We ran PBE0-D3(BJ) on the gas-phase reaction Cr(PF3)5 → Cr(PF3)4 + PF3 and found that its interatomic distance from chromium to the phosphorus atom of the leaving ligand in the reactant is 2.202 angstrom, its Wiberg-Mayer bond order to the leaving group (total) is 0.72, its compliance-based force constant of the bond that breaks is 178 N/m, its Σq_Bader over the atoms of the leaving ligand, reactant state is -0.10 e and its bond snapping energy (electronic, unrelaxed fragments) is 197 kJ/mol.
When Sb on Si's site in beta-Si3N4 (P63/m) (charge -1, Sb relaxed off the site, like an interstitial beside a vacancy) is calculated with DFT (PBEsol) (remark: its small supercell probably lowers the symmetry), the minimum antimony–nitrogen separation within the combined coordination environment of Sb and its starting site is 2.06 angstrom, the longitudinal spring constant between antimony and its nearest nitrogen atom among the neighbors of its relaxed and initial positions is 11.4 eV/Å², the Sb–N distance for the 2nd to 3rd nearest N atoms among the neighbors of Sb and of its initial site is 2.08 angstrom, the spring constant for stretching between antimony and each of the 2nd through 3rd closest nitrogen atoms adjacent to it or to its initial position is 10.5 eV/Å², the distance r(Sb–N) to the 4th nearest N (counting atoms neighbouring Sb or its site before relaxation) is 3.51 angstrom and the Sb–N bond-stretching force constant (4th closest N atom among the neighbours of Sb and of its original site) is -0.8 eV/Å².